PBEsol gives a neutral gold-on-silicon antisite (Au_Si) in AuCuSi2 (space group P2/m) (32-atom host supercell) a mean outward NN displacement Δr around the defect of 0.114 Å and a maximum displacement of a host atom from its unrelaxed position of 0.337 Å.

r2SCAN predicts that a thallium-for-aluminum substitution (Tl_Al) in AuAl (space group Pnma) (12.5% Tl-doped) has a DOS within ~0.4 eV of EF of 0.225 states/eV per atom.

r2SCAN+SOC predicts that the (101) surface of Ti5Ru4Rh (space group P4/mmm) (12.0 Å film) (remark: doubtful: it includes the strain energy of another functional's geometry) has a surface energy σ of 2.94 J m-2.

WC gives a neutral missing tantalum atom (V_Ta) (site 3 of 5) in ordered Ta0.875Nb0.125C (space group P2/m) (32-atom host supercell) a DOS within ~0.4 eV of EF of 0.299 states/eV per atom.

HSE06 predicts that Ba4In3GaBi4 (space group P3m1) has a calculated band gap of 0.56 eV.

SOGGA gives MgPd2Ag6 (0 0 1) (space group C2/m) (12.0 Å slab) (remark: doubtful: it includes the strain energy of another functional's geometry) a surface energy σ of 1.39 J m-2.

r2SCAN gives a neutral K interstitial in CsKSiH6 (space group F-43m) (72-atom cell) a maximum displacement of a host atom from its unrelaxed position of 0.193 Å.

MS-PBEl predicts that a tantalum-for-yttrium substitution (Ta_Y) in zircon-type YVO4 (on 1 of 6 sublattice sites) (remark: doubtful: it includes the strain energy of another functional's geometry) has an energy of substitution of 5.42 eV.

PBEsol predicts that a lithium-for-zinc substitution (Li_Zn) (site 2 of 3) in Ca2Pt3PdZn4 (space group P-4m2) (on 1 of 16 sublattice sites) has a DOS within ~0.4 eV of EF of 0.316 states/eV per atom.

PBEsol predicts that PrPd2Si2 (space group I4/mmm) (remark: not the ground state) has a volume of 17.1 Å³ per atom.

HISS predicts that the (100) surface of Cd3Zn2S3Se2 (space group Imm2) (6.0 Å film) has an E_vac − E_CBM of 3.60 eV.

PBEsol gives a neutral chromium-on-titanium antisite (Cr_Ti) (site 3 of 4) in WTi8CrC10 (space group C2/m) (40-atom host supercell) a DOS within ~0.4 eV of EF of 0.346 states/eV per atom, an electron spin polarization in an energy window around EF of 14.94 %, a total magnetization of the cell of 3.119 μ_B and a maximum spin magnetic moment on a single atom of 1.157 μ_B.

r2SCAN predicts that YFe6Si6 (space group P6/mmm) has a lattice constant a of 4.955 Å and a lattice parameter c of 7.916 Å.

HSE06 predicts that Pt3Pd2Ga (0 1 0) (space group C2/m) (8.4 Å slab) (remark: doubtful: it includes the strain energy of another functional's geometry) has a surface energy σ of 1.76 J m-2.

PBEsol gives a neutral germanium-on-manganese antisite (Ge_Mn) in Cu2MnGeS4 (space group Pmn2_1) (32-atom host supercell) a calculated largest gap near EF of 0.247 eV and a calculated occupied-unoccupied gap of 0.247 eV. Experiment gives undoped Cu2MnGeS4 (Pmn21) a band gap of 1.9 eV.

PBEsol+D3 gives an isolated sheet of LaH2Cl (space group R-3m) (layer count 2) an E_vac − E_CBM of 3.82 eV.

MS0 predicts that Au8Sb (1 0 0) (space group I4/mmm) (8.9 Å slab) (remark: doubtful) has a DOS within ~0.2 eV of EF of 0.360 states/eV per atom.

TPSSh predicts that a cobalt-for-copper substitution (Co_Cu) in CuC2N3 (space group Cmcm) (on 1 of 8 sublattice sites) has a calculated largest gap near EF of 1.923 eV, a calculated occupied-unoccupied gap of 1.923 eV, a total magnetization of the cell of 2 μ_B and a maximum spin magnetic moment on a single atom of 1.838 μ_B.

MS0 gives a neutral native magnesium interstitial (Mg_i) in Mg3Ga (space group P-6m2) (48-atom simulation cell, Mg-rich chemical potentials) (remark: doubtful: it includes the strain energy of another functional's geometry) a defect formation energy of 0.01 eV.

HSE06 predicts that a neutral missing tin atom (V_Sn) (site 4 of 6) in Sn3Ge3Si (space group Cm) (relative to the pure elements, supercell of 42 atoms) (remark: doubtful: it includes the strain energy of another functional's geometry) has a defect formation energy of 1.87 eV.

LDA gives a neutral N interstitial in PdAl5 (space group I4/mcm) (48-atom cell, Al-rich) (remark: doubtful: it includes the strain energy of another functional's geometry) a defect formation energy of -2.41 eV.

HISS predicts that Ba2InTe4 (1 0 0) (space group P2_1/m) (7.8 Å slab) has a calculated band gap of 0.00 eV.

HSE06 gives TaMo (space group I4/mmm) a DOS within ~0.2 eV of EF of 0.512 states/eV per atom.

LDA gives Mg6S5Se (0 1 0) (space group C2/m) (5.5 Å slab) an ionization energy of 4.86 eV.

HISS predicts that the (11-20) surface of BaPd2Au (space group R-3m) (9.2 Å film) (remark: doubtful: it includes the strain energy of another functional's geometry) has a surface energy σ of 0.80 J m-2.

OFR2 gives YNb2Al4 (space group I4/mmm) a DOS within ~0.4 eV of EF of 0.595 states/eV per atom.

r2SCAN+SOC gives In3Te (1 1 0) (space group P4/mmm) (8.3 Å slab) a surface energy σ of 0.27 J m-2.

PBEsol gives a (110)-cut slab of ZrAuZn2 (approximately 9 Å thick, with Cd on the outermost Zn sites) a work function Φ of 4.07 eV.

r2SCAN predicts that Ta substituting for Mo in A15 Mo3Si (space group Pm-3n) (1 in 24) has a DOS within ~0.4 eV of EF of 0.455 states/eV per atom.

r2SCAN gives an antimony-for-tin substitution (Sb_Sn) (next to 2 Ge and 2 Sn) in ordered Sn0.5Ge0.25Si0.25 (space group I2_12_12_1) (on 1 of 16 sublattice sites) (remark: doubtful) an energy of substitution of 0.38 eV.

PBEsol predicts that a neutral missing gold atom (V_Au) (site 1 of 2) in Pd12Au3Sb (space group P4/mmm) (32-atom host supercell) has a DOS within ~0.4 eV of EF of 1.051 states/eV per atom.

r2SCAN-L predicts that Ga substituting for B (site 1 of 3) in hP12-WB2 (space group P63/mmc) (3.12% Ga) has a DOS within ~0.4 eV of EF of 0.279 states/eV per atom.